unsupported 8-cation-layer Hf$_{0.5}$Zr$_{0.5}$O$_{2}$ (101) slab cleaved from the tetragonal P42/nmc phase, indexed on a 3.6 × 3.6 × 5.2 Å cell, Hf and Zr in alternate planes, in-plane lattice relaxed, with areas as cut, bare | r2SCAN+rVV10 (remark: not checked against measurements) | mean M–(μ_3-O) bond distance on the face with the higher vacuum energy level: 2.19 Å | Bader charge averaged over O atoms bound to 3 cations on the face of higher vacuum level: -1.34 e | mean M–(μ_4-O) bond distance on the face with the higher vacuum energy level: 2.19 Å | Bader charge averaged over O atoms bound to 4 cations on the face of higher vacuum level: -1.34 e
a free-standing (111) film of 5 cation layers cut from cubic (Fm-3m) HfO2, at +3% biaxial strain, bare, held to its symmetry | r2SCAN+rVV10 (remark: not checked against measurements; keeps its phase only while its symmetry is held) | average surface M–O_3c bond length: 2.24 Å | average Bader charge of 3-fold coordinated surface O: -1.35 e | average surface M–O_4c bond length: 2.19 Å | average Bader charge of 4-fold coordinated surface O: -1.34 e
isolated slab with 8 metal-atom layers built from bulk ferroelectric Pca21 ZrO$_{2}$ in the (101) orientation, polar axis c, with 2 × (O replaced by 2 F) on each face per 37 Å² cell | r2SCAN+rVV10 (remark: not checked against measurements; it may have no barrier to the lower form; only metastable) | average metal–oxygen bond distance for O bonded to 3 cations at the negatively poled surface: 2.10 Å | average Bader charge of 3-fold cation-coordinated oxygen at the negatively polarized surface: -1.30 e